First-principles data

crystal	symmetry	case	theory	remark	result
hexagonal NaNbNCl	P-6m2, hexagonal	-	MACE-MPA-0 (machine-learned potential)	-	frequency of the lowest Γ-point optical mode (negative values denote imaginary frequencies) -109.1 cm-1
tetragonal ordered In0.5Ga0.5Bi	P-4m2, tetragonal	-	DFT (LDA)	-	frequency of the lowest Γ-point optical mode (negative values denote imaginary frequencies) 23.76 cm-1
rhombohedral FeBr3	R-3, rhombohedral	(0001) biaxial strain, ε = +1.2%	rVV10	-	frequency of the lowest Γ-point optical mode (negative values denote imaginary frequencies) 58.65 cm-1
AuZn2	I4/mmm	+1.5% uniaxial strain along [110]	PET-MAD-S 1.6 (machine-learned potential)	-	frequency of the lowest Γ-point optical mode (negative values denote imaginary frequencies) 97.13 cm-1
GeSi3O8	Pmmm	+0.75% shear strain between [001] and [100]	rigid-ion Morse (force field)	-	frequency of the lowest Γ-point optical mode (negative values denote imaginary frequencies) 160.0 cm-1
anti-CdCl2-type Cs2O	R-3m, rhombohedral	(0001) biaxial strain, ε = +1.2%	DFT (r2SCAN)	-	frequency of the lowest Γ-point optical mode (negative values denote imaginary frequencies) 51.03 cm-1; average high-frequency dielectric constant 3.996; n∞ (orientational average) 1.999
tetragonal CaZnO2	P-4m2, tetragonal	(001) biaxial strain, ε = -1.5%	DFT (PBEsol)	-	frequency of the lowest Γ-point optical mode (negative values denote imaginary frequencies) 199.4 cm-1
rhombohedral TlScTe2	R-3m, rhombohedral	-	PET-OMat-S (machine-learned potential)	-	frequency of the lowest Γ-point optical mode (negative values denote imaginary frequencies) 42.97 cm-1
AgZrS2	R3m	-	PET-OMat-S (machine-learned potential)	-	frequency of the lowest Γ-point optical mode (negative values denote imaginary frequencies) 33.74 cm-1
tetragonal BaPbSn2O6	P4/mmm, tetragonal	-	DFT (PBE)	-	frequency of the lowest Γ-point optical mode (negative values denote imaginary frequencies) -81.40 cm-1
orthorhombic AgCuO	Cmme, orthorhombic	+3.6% axial strain in the [001] direction	PBE+D3	-	frequency of the lowest Γ-point optical mode (negative values denote imaginary frequencies) 61.17 cm-1
hexagonal graphite (C)	-	(0001) biaxial strain, ε = +2%	vdW-DF	doubtful	frequency of the lowest Γ-point optical mode (negative values denote imaginary frequencies) 45.80 cm-1
InSe	-	free-standing 2D crystal	DFT (PBE)	-	frequency of the lowest Γ-point optical mode (negative values denote imaginary frequencies) 36.73 cm-1
cubic Ca3GeO	Pm-3m, cubic	in the unit cell of Ca3PbO	MACE-MPA-0 (machine-learned potential)	-	frequency of the lowest Γ-point optical mode (negative values denote imaginary frequencies) 92.67 cm-1
hexagonal VIrSi	P-62m, hexagonal	-	PET-OMat-S (machine-learned potential)	-	frequency of the lowest Γ-point optical mode (negative values denote imaginary frequencies) 86.72 cm-1
Sr2ZrSnO6	P4/mbm	-	SevenNet-l3i5 (machine-learned potential)	-	frequency of the lowest Γ-point optical mode (negative values denote imaginary frequencies) -86.24 cm-1